Calculated properties

| formula | theory | ΔE vs. initial structure [eV] |
|---|---|---|
| Si: silicon with 2 N and 1 H added, in charge state +1, structure e9f8f4 | PBEsol | 0.06 |